How well do first-principles methods describe Lu2BiO2 (I4/mmm)?

Lattice constant a: calculated: r2SCAN 3.791 Å | experiment: 3.806 Å (ThCr2Si2 type, polycrystal, oxygen-deficient, nominal Lu2O0.7Bi2.0, powder XRD Rietveld)
Lattice constant c: calculated: r2SCAN 13.22 Å | experiment: 13.023 Å (ThCr2Si2 type, polycrystal, oxygen-deficient, nominal Lu2O0.7Bi2.0, powder XRD Rietveld)
Band gap: calculated: WC 0.00 eV; mBEEF 0.00 eV; r2SCAN+D3(BJ)-ATM 0.00 eV; HSEsol 0.00 eV; HSE06 0.00 eV; LAK 0.00 eV; rMS-RPBEl 0.00 eV; SOGGA 0.00 eV; LDA 0.00 eV; PBEsol 0.00 eV; r2SCAN+rVV10 0.00 eV; r2SCAN 0.00 eV; MS-PBEl 0.00 eV | experiment: 0 eV (ThCr2Si2 type, a metal, no gap)